DFT results

At the r2SCAN level, Ga5Te8 (No. 111) shows a magnetic moment of 0.00 μB per atom.

According to r2SCAN, rock-salt AgO has a density of 8.38 g/cm³, an energy relative to competing phases of 113 meV per atom, an atomisation energy per atom of 2.90 eV per atom and a density of states at the Fermi level of 0.66 per eV per atom. In experiments on AgO (P21/c), the density is 7.483 g/cm³ (298 K).

According to PET-MAD, the (001) surface of PtPb4 (P4/nbm) has a MLIP transition-state energy for H2S dissociation on MLIP-relaxed structures of 0.54 eV, a ΔE_ads of undissociated H2S (relaxed and computed with an ML potential) of -0.18 eV and a machine-learned force field (MLFF) energy of side-by-side H2S dissociation products at MLFF-optimized geometries of 0.13 eV.

At the r2SCAN level, KAc4AsTe4 (No. 166) (metal: K) shows a lower limit of the electrochemical stability window vs. K of 0.07 V, a K capacity of the first reduction step of 52 mAh/g, an oxidation potential vs. K metal of 1.12 V and a specific capacity for potassium removal in the first oxidation step of 17 mAh/g.